First-principles data

Formula  Symmetry  experiment  Method  Result
PtS₆Se₂Sn₃  P3m1  -  rVV10  V/N 23.5 Å^3/atom
rock-salt NZr  Fm3̄m  bulk modulus 248 GPa  PET-OMAD-S (machine-learned potential)  compression modulus 240 GPa
CaAuZn2Sn  I4mm  -  DFT (PBEsol)  electrical resistivity at 300 K 18.7 micro-ohm cm
GeSi₂Sn₂  R3̄m  -  TM  computed bandgap energy 0.00 eV